First-principles data

Task: estimate the DD-r²SCAN result for Pt on a lattice site adjacent to B on a lattice site in c-Si (net magnetization 0 μB (q = +1), 1 μB (q = 0)) (remark: from an extrapolated curve; such barriers missed their lab check, and real ones can be far lower).
Answer: Eb,n (classical, CC diagram, q = +1 before capture) 1.59 eV and classical hole capture barrier at charge 0 from the configuration coordinate diagram 0.22 eV

Q: What does r2SCAN meta-GGA give for an O atom (bonded to 3 In; 3.63 Å from the defect) at an O vacancy with one H 2.1 Å away (charge -1; as H on metal; the missing O was bonded to 3 In and 1 Zn; the metals nearest to the vacant site are In at 1.6 Å, In at 1.8 Å, Zn at 2.4 Å, In at 2.8 Å and In at 3.5 Å) in amorphous 10:1:1 indium-gallium-zinc oxide (remark: not checked against measurements; a learned potential made the glass; it may ionize in a larger cell; metals trap two of the electrons, and in HSE06 such forms are almost never as stable as charge +1; without the cell's charged background, about 0.2 eV higher per unit of positive charge; with the core hole its sign may differ)?
A: The initial-state contribution to the O 1s binding energy shift from the average over O atoms in the defect-free film is -0.64 eV and the initial-state O 1s core-level shift (CLS) from the same atom's binding energy in the pristine structure is 0.03 eV.